1. YSc2N3 (I4/mmm): GGA-PBE density ρ 4.812 g/cm^3, avg. NN distance rNN 2.233 Å, a-axis length 3.308 Å, lattice parameter c 13.93 Å, average of the 6 shortest interatomic distances from the Y site 2.360 Å
2. Mn2LiTe4 (Fd-3m): GGA-PBE density ρ 5.552 g/cm^3, avg. NN distance rNN 2.703 Å, a-axis length 11.45 Å, average of the 4 shortest interatomic distances from the Te site 2.732 Å
3. Mg4SSeTe2 (P-42m): r2SCAN meta-GGA density ρ 3.353 g/cm^3, avg. NN distance rNN 2.580 Å, a-axis length 6.139 Å, lattice parameter c 6.091 Å, average of the 4 shortest interatomic distances from the Mg site 2.656 Å
4. InB3N3P (Pmm2): PBE+D3(BJ) density ρ 3.605 g/cm^3, avg. NN distance rNN 1.586 Å, a-axis length 2.857 Å, lattice parameter b 6.710 Å, lattice parameter c 5.292 Å, average of the 3 shortest interatomic distances from the In site 1.960 Å
5. ZnLiAgS2 (I-4m2): GGA-PBEsol density ρ 4.822 g/cm^3, avg. NN distance rNN 2.498 Å, a-axis length 3.722 Å, lattice parameter c 12.14 Å, average of the 8 shortest interatomic distances from the Ag site 3.078 Å
6. YTi2CoH6 (Amm2): DFT-LDA density ρ 5.065 g/cm^3, avg. NN distance rNN 1.786 Å, a-axis length 4.264 Å, lattice parameter b 3.562 Å, lattice parameter c 10.78 Å, Ti-site bond distance averaged over the first neighbor shell 1.981 Å
7. BiSb3Zr4O14 (R-3m): GGA-PBE density ρ 6.298 g/cm^3, avg. NN distance rNN 2.158 Å, a-axis length 7.570 Å, lattice parameter c 18.54 Å, average of the 6 shortest interatomic distances from the Zr site 2.102 Å
8. Al2BiScO6 (R32): GGA-PBE density ρ 6.423 g/cm^3, avg. NN distance rNN 1.973 Å, a-axis length 5.295 Å, lattice parameter c 12.90 Å, average of the 12 shortest interatomic distances from the Sc site 2.654 Å